| crystal | case | functional | remark | stable charge with the Fermi level at the VBM of Ge [e] | stable charge with the Fermi level at the CBM of Ge [e] |
|---|---|---|---|---|---|
| H_i in the interfacial region of GeO$_2$ on Ge(001) | 0.1 Å into the Ge from interface 2, bonded to 1 O at charge +1, bonded to 1 O at charge -1 | HISS | one site in one model; shallow levels aren't counted; the H stays a proton, with its electrons on the stack's own atoms | 1 | -1 |